PBEsol run on CdZn5Sb4 (No. 111) finished: theoretical energy band gap = 0.00 eV
PBE+D3(BJ) run on TiSSe (P-3m1), -2% uniaxial strain along [1-100] finished: mean transverse strain ε_trans = 0.402 %
LDA run on SiGe5N8 (No. 6) finished: formation enthalpy = -0.64 eV/atom
PBE0@PBE run on Sr3AlN3 (P63/m) finished: theoretical energy band gap = 2.08 eV
GW (G0W0 from PBE) run on GeSi3 (No. 160) finished: theoretical E_g^dir = 1.764 eV
PBE run on InGaAlP3 (No. 44), (001) biaxial strain, ε = +1.5% finished: d_max from Al to its first coordination shell = 2.413 Å, (001) out-of-plane strain = -1.459 %
PBEsol run on HfAu2 (No. 139) finished: cell volume per atom = 17.9 Å^3/atom
PBE run on ZnFeNiO4 (No. 74), (100) biaxial strain, ε = -1% finished: cell volume per atom = 10.0 Å^3/atom